Simulation summary

compound, space group, observed, method, result
trigonal BiCuS₂, P3m1, "BiCuS2 (emplectite, Pnma): density 6.38 g/cm³", r2SCAN, mass per unit volume 6.48 g cm⁻³; energy above the convex hull of competing phases 26 meV/atom; energy of cohesion 3.36 eV per atom
Fe7RhN2, Fm-3m, -, r2SCAN, mass per unit volume 7.82 g cm⁻³; energy above the convex hull of competing phases 32 meV/atom; energy of cohesion 4.86 eV per atom; total DOS at the Fermi energy 0.56 per eV per atom
trigonal ordered Mg₂.₅Zn₀.₅As₂, P3m1, -, r2SCAN+rVV10, mass per unit volume 3.96 g cm⁻³; energy of cohesion 2.98 eV per atom
orthorhombic SrCd₂, Imma, -, r2SCAN, mass per unit volume 5.98 g cm⁻³; energy above the convex hull of competing phases -75 meV/atom; total DOS at the Fermi energy 0.59 per eV per atom
hexagonal CaAuBi, P6₃mc, -, r2SCAN+rVV10, mass per unit volume 9.62 g cm⁻³; energy above the convex hull of competing phases 38 meV/atom; energy of cohesion 3.61 eV per atom; total DOS at the Fermi energy 0.05 per eV per atom
monoclinic Sr₃Co₂O₅I₂, C2/m, -, r2SCAN, mass per unit volume 5.25 g cm⁻³; energy above the convex hull of competing phases 76 meV/atom; energy of cohesion 4.66 eV per atom
KCdSb, P4/nmm, -, PBE, mass per unit volume 4.58 g cm⁻³; energy of cohesion 1.85 eV per atom; total DOS at the Fermi energy 0.10 per eV per atom
MnV2O5, P-1, -, r2SCAN+U, mass per unit volume 4.03 g cm⁻³; energy above the convex hull of competing phases 37 meV/atom
monoclinic CsAgCl₂, C2/c, -, r2SCAN+rVV10, mass per unit volume 4.21 g cm⁻³; energy of cohesion 3.14 eV per atom
Si3KrO6, R-3m, -, r2SCAN, mass per unit volume 2.84 g cm⁻³; energy above the convex hull of competing phases 55 meV/atom; energy of cohesion 5.77 eV per atom
rhombohedral ordered TiCo₂Sn₀.₅Si₀.₅, R3̄m, -, r2SCAN, mass per unit volume 7.77 g cm⁻³; energy above the convex hull of competing phases 21 meV/atom; energy of cohesion 5.03 eV per atom; total DOS at the Fermi energy 0.21 per eV per atom
tetragonal SrLaTiO₄, I4mm, -, r2SCAN, mass per unit volume 5.83 g cm⁻³; energy of cohesion 6.48 eV per atom; total DOS at the Fermi energy 0.264 per eV per atom
monoclinic TiMn₅Ga₃Sn, Cm, -, r2SCAN+rVV10, mass per unit volume 7.12 g cm⁻³; energy of cohesion 3.70 eV per atom; total DOS at the Fermi energy 0.37 per eV per atom
orthorhombic NaScSnS₄, Pmma, -, r2SCAN, mass per unit volume 3.17 g cm⁻³; energy of cohesion 4.23 eV per atom
hexagonal TlBiTe₂, P6₃/mmc, "TlBiTe2 (rhombohedral, R-3m): density 8.06 g/cm³ (experimental density)", r2SCAN+rVV10, mass per unit volume 7.95 g cm⁻³; energy above the convex hull of competing phases 10 meV/atom; energy of cohesion 2.81 eV per atom
NaCl-type DyS, -, -, PBE, mass per unit volume 7.68 g cm⁻³; energy above the convex hull of competing phases -202 meV/atom; total DOS at the Fermi energy 0.44 per eV per atom
monoclinic Tl₂CuF₄, P2₁/c, -, r2SCAN, mass per unit volume 7.41 g cm⁻³; energy above the convex hull of competing phases 20 meV/atom
rhombohedral HgTa₂S₄, R3̄m, -, r2SCAN+rVV10, mass per unit volume 7.94 g cm⁻³; energy of cohesion 5.27 eV per atom; total DOS at the Fermi energy 0.57 per eV per atom
orthorhombic Mg₃Ni₅Ga₂H₃, Pmmm, -, r2SCAN, mass per unit volume 6.12 g cm⁻³; energy above the convex hull of competing phases 65 meV/atom; energy of cohesion 3.42 eV per atom; total DOS at the Fermi energy 0.28 per eV per atom
tetragonal LaRh₂Be₂, I4/mmm, -, r2SCAN+rVV10, mass per unit volume 7.68 g cm⁻³; energy above the convex hull of competing phases 133 meV/atom; energy of cohesion 5.25 eV per atom; total DOS at the Fermi energy 0.36 per eV per atom
trigonal YGeNbO₆, P312, -, r2SCAN, mass per unit volume 5.32 g cm⁻³; energy above the convex hull of competing phases 86 meV/atom; energy of cohesion 6.33 eV per atom
trigonal SnNb₃S₆, P3̄1m, "SnNb3S6 (hexagonal, Sn-intercalated NbS2): density 4.707 g/cm³ (calculated from X-ray cell)", r2SCAN, mass per unit volume 4.87 g cm⁻³; energy above the convex hull of competing phases 83 meV/atom; energy of cohesion 5.13 eV per atom; total DOS at the Fermi energy 0.26 per eV per atom
monoclinic CsFeGeO₄, C2, -, r2SCAN, mass per unit volume 4.23 g cm⁻³; energy above the convex hull of competing phases -18 meV/atom; energy of cohesion 4.80 eV per atom
TlHfF5, Cmcm, -, r2SCAN, mass per unit volume 8.28 g cm⁻³; energy above the convex hull of competing phases 114 meV/atom; energy of cohesion 5.24 eV per atom
trigonal Ni₃CuAl₂, P3̄m1, -, PBE, mass per unit volume 6.88 g cm⁻³; energy above the convex hull of competing phases 13 meV/atom; energy of cohesion 4.58 eV per atom; total DOS at the Fermi energy 0.57 per eV per atom
SrLu2O4, Cmcm, -, r2SCAN+U, mass per unit volume 8.45 g cm⁻³; energy above the convex hull of competing phases 33 meV/atom
BaH3BO4, P63, -, r2SCAN+rVV10, mass per unit volume 3.90 g cm⁻³; energy of cohesion 5.03 eV per atom
tetragonal Rb₂NaMnCl₆, I4/mmm, -, r2SCAN+U+rVV10, mass per unit volume 2.96 g cm⁻³; energy above the convex hull of competing phases 14 meV/atom
trigonal K₃As₇, P3̄, -, PBE, mass per unit volume 2.93 g cm⁻³; energy of cohesion 2.70 eV per atom
tetragonal Rb₂Hg₃Te₄, P4₂/mcm, -, r2SCAN+rVV10, mass per unit volume 6.65 g cm⁻³; energy above the convex hull of competing phases 62 meV/atom; energy of cohesion 2.08 eV per atom
rhombohedral BiCu₃S₃, R3̄, "BiCu3S3 (phase not stated): density 5.9 g/cm³ (synthetic, fused; specific gravity)", r2SCAN, mass per unit volume 6.34 g cm⁻³; energy above the convex hull of competing phases 57 meV/atom; energy of cohesion 3.51 eV per atom
Sr3Au, R-3, -, r2SCAN, mass per unit volume 4.11 g cm⁻³; energy above the convex hull of competing phases 16 meV/atom; energy of cohesion 2.64 eV per atom; total DOS at the Fermi energy 0.66 per eV per atom